Computed values

## amorphous MoO3 with 4.1 OH/nm² (model of the native oxide on Mo), reaction O-[C4H12NSi]* + Ru(EtCp)2 → O-Ru(EtCp)* + [C4H12NSi]EtCp (Ru(EtCp)2 = bis(ethylcyclopentadienyl)ruthenium) at a full inhibitor layer of bis(dimethylamino)dimethylsilane (bound by SiMe2(NMe2)2 + H* → SiC4H12N* + C2H7N; 2.0 per nm²), less one molecule per cell,, 1.46 nm² cell
optB88-vdW//r2SCAN+rVV10 results
remark: not checked against measurements; from a constrained structure, not a true saddle; its electronic state is in doubt; one patch of a glass that a learned potential made; the adsorbed precursor is ionized, so this holds only at about one per cell
surface reaction barrier starting from the adsorbed state: 3.43 eV

## amorphous HfO2 with 6.7 OH per nm², reaction Hf(NO3)4 → Hf(NO3)3* + NO3* at a full inhibitor layer of aniline (bound by aniline + OH* → C6H6N* + H2O; 4.2 per nm²), 1.19 nm² cell, gas at 10 Pa
transition-state theory on HSE06-D3(BJ)//r2SCAN+rVV10 results
remark: not checked against measurements; a higher saddle may lie on the way; from a constrained structure, not a true saddle; one patch of a glass that a learned potential made; with estimated vibrations
log10(k/s⁻¹) from the adsorbed state at 250 °C: -18.6

## pristine TiN(100), reaction MoCl5 → MoCl4* + Cl* at a full inhibitor layer of diethyl disulfide (bound by Et2S2 → 2 C2H5S*; 2.8 per nm²), 1.78 nm² cell
r2SCAN+rVV10 results
r‡(Mo–Cl) for the reacting atoms: 3.46 Å
r‡(Cl–Ti) for the reacting atoms: 2.27 Å

## β-Si3N4(0001) terminated with 6.0 Cl/nm² and 6.0 NH/nm², reaction HfCl4 → HfCl4 (which only trades Cl with the surface, and is left with no bond to it), 1.50 nm² cell
HSE06-D3(BJ)//r2SCAN+rVV10 results
remark: not checked against measurements; a product has no bond to the surface, and might desorb
E(adsorbed products) − E(separated reactants): -0.45 eV

## NH2-terminated α-cristobalite SiO2(101) (4.9 NH2/nm²), reaction N-H* + Ru(tmm)(CO)3 → N-Ru(CO)3(tmm·H)* (Ru(tmm)(CO)3 = tricarbonyl(trimethylenemethane)ruthenium), 1.63 nm² cell
rev-vdW-DF2//r2SCAN+rVV10 results
remark: not checked against measurements; the slab has a lower form; the surface is metastable, as it has a lower form
E(adsorbed products) − E(separated reactants): -0.08 eV

## Ru (0001), bare, reaction Ru(EtCp)2 → C14H17Ru* + H* (by C-H scission; Ru(EtCp)2 = bis(ethylcyclopentadienyl)ruthenium) at a full inhibitor layer of acetone (bound by acetone → C3H5O* + ½ H2; 4.4 per nm²), 1.57 nm² cell, gas at 10 Pa
transition-state theory on r2SCAN+rVV10 results
remark: not checked against measurements; a spectator ligand has slipped on or left its metal; an unconfirmed saddle; the inhibitors move aside, over an unknown barrier; with estimated vibrations
Arrhenius activation energy of the reaction from the adsorbed state at 250 °C: 2.67 eV
log10(ν / s⁻¹) of the reaction out of the adsorbed state at 250 °C: 12.8
log10(k/s⁻¹) from the adsorbed state at 250 °C: -12.9
log10 of the backward rate constant (s⁻¹) at 250 °C: -1.6
log10 of the probability of reaction per gas-surface collision at 250 °C: -24.4

## W (110), bare, reaction C4H11OSi* → CH3* + C3H8OSi* at a full inhibitor layer of methoxytrimethylsilane (bound by SiMe3(OMe) → SiC4H11O* + ½ H2; 2.7 per nm²), 1.48 nm² cell
transition-state theory on r2SCAN+rVV10 results
remark: this method missed its lab check on layers' densities and losses; other bonds change too; some of the layer's molecules broke further as it was packed; the products may lie far above their lowest places; with estimated vibrations
log10 of the backward rate constant (s⁻¹) at 250 °C: -14.4

## Cu (111), bare, reaction [CHO2]* + Ru(tmm)(CO)3 → [CHO2]Ru(tmm)(CO)2* + CO (Ru(tmm)(CO)3 = tricarbonyl(trimethylenemethane)ruthenium) at a full inhibitor layer of HCOOH (bound by HCOOH → CHO2* + ½ H2; 6.7 per nm²), 1.48 nm² cell, gas at 10 Pa
transition-state theory on rev-vdW-DF2//r2SCAN+rVV10 results
remark: not checked against measurements; with estimated vibrations
Arrhenius desorption energy E_des of the gaseous product, T = 250 °C: 0.19 eV
log10 of the desorption rate constant of the gaseous product in s⁻¹ at 250 °C: 12.7

## Mo (110), bare, reaction Ta(NtBu)(NMe2)3 → Ta(NtBu)(NMe2)2* + NMe2* (Ta(NtBu)(NMe2)3 = (tert-butylimido)tris(dimethylamido)tantalum) at a full inhibitor layer of (dimethylamino)trimethylsilane (bound by SiMe3(NMe2) → SiC5H14N* + ½ H2; 2.0 per nm²), 1.54 nm² cell, gas at 10 Pa
transition-state theory on r2SCAN+rVV10 results
remark: not checked against measurements; from a constrained structure, not a true saddle; the inhibitors move aside, over an unknown barrier; with estimated vibrations
log10(ν / s⁻¹) of the reaction out of the adsorbed state at 250 °C: 9.7
log10(k/s⁻¹) from the adsorbed state at 250 °C: -7.8